DFT results

WMoSSe3 (space group P3m1), +3% shear strain between [1-100] and [11-20]; GGA-PBE (remark: doubtful); mean electron mass: 0.55 electron masses
Ga2SeTe3Tl2 (space group Fmm2, orthorhombic), +1.5% strain applied along the [100] axis; GLLB-SC; theoretical band gap: 0.54 eV